Calculated properties

Calculations on HgBeTe2 (Cm) with r2SCAN+rVV10 yield an elastic constant (C11) of 92.7 GPa, an elastic constant (C12) of 25.0 GPa, an elastic constant (C13) of 34.1 GPa, an elastic constant (C22) of 81.0 GPa, an elastic constant (C23) of 39.2 GPa and an elastic constant (C33) of 88.2 GPa. With r2SCAN+U, we obtain for MgFe3(PO4)3 (P1) an elastic constant (C24) of -9.1 GPa, an elastic constant (C25) of 10.6 GPa, an elastic constant (C26) of 4.0 GPa, an elastic constant (C34) of -13.8 GPa, an elastic constant (C35) of 8.3 GPa and an elastic constant (C36) of 3.3 GPa. With DFT (r2SCAN), we obtain for Y2NiGe3 (P6/mmm) an elastic constant (C11) of 223 GPa, an elastic constant (C12) of 79.9 GPa, an elastic constant (C13) of 39.6 GPa, an elastic constant (C33) of 150 GPa and an elastic constant (C44) of 56.6 GPa. With DFT (r2SCAN), we obtain for Cu6AlGe (Pmm2) an elastic constant (C44) of 51.5 GPa, an elastic constant (C55) of 58.0 GPa and an elastic constant (C66) of 57.2 GPa. With DFT (r2SCAN), we obtain for MnFe14Co (Cmmm) an elastic constant (C44) of 42.9 GPa, an elastic constant (C55) of 114 GPa and an elastic constant (C66) of 118 GPa. With r2SCAN+rVV10, we obtain for BaLa5Bi6 (C2/m) an elastic constant (C44) of 36.5 GPa, an elastic constant (C55) of 36.1 GPa, an elastic constant (C66) of 24.3 GPa, an elastic constant (C15) of -17.1 GPa, an elastic constant (C25) of 17.6 GPa and an elastic constant (C35) of 0.0 GPa. With DFT (r2SCAN), we obtain for V3Rh5 (Amm2) an elastic constant (C11) of 472 GPa, an elastic constant (C12) of 147 GPa, an elastic constant (C13) of 167 GPa, an elastic constant (C22) of 453 GPa, an elastic constant (C23) of 152 GPa and an elastic constant (C33) of 423 GPa. With DFT (r2SCAN), we obtain for SrCu2GeSe4 (Ama2) an elastic constant (C11) of 95.4 GPa, an elastic constant (C12) of 31.4 GPa, an elastic constant (C13) of 32.6 GPa, an elastic constant (C22) of 69.7 GPa, an elastic constant (C23) of 18.8 GPa and an elastic constant (C33) of 96.9 GPa. With r2SCAN+rVV10, we obtain for TlBr2 (Pnna) an elastic constant (C11) of 26.9 GPa, an elastic constant (C12) of 12.0 GPa, an elastic constant (C13) of 13.6 GPa, an elastic constant (C22) of 20.7 GPa, an elastic constant (C23) of 10.6 GPa and an elastic constant (C33) of 26.4 GPa. Calculations on ZnCoF5 (C2/c) with r2SCAN+U (remark: elastically unstable) yield an elastic constant (C44) of -2.6 GPa, an elastic constant (C55) of 57.3 GPa, an elastic constant (C66) of 11.4 GPa, an elastic constant (C15) of 44.2 GPa, an elastic constant (C25) of -23.3 GPa and an elastic constant (C35) of -12.1 GPa. Calculations on CaV2O6 (C2/m) with DFT (r2SCAN) yield an elastic constant (C44) of 62.6 GPa, an elastic constant (C55) of 35.8 GPa, an elastic constant (C66) of 20.7 GPa, an elastic constant (C15) of -22.1 GPa, an elastic constant (C25) of -1.0 GPa and an elastic constant (C35) of -24.1 GPa. With r2SCAN+rVV10, we obtain for Sr2CaIn2Bi4 (C2/m) an elastic constant (C46) of 1.2 GPa.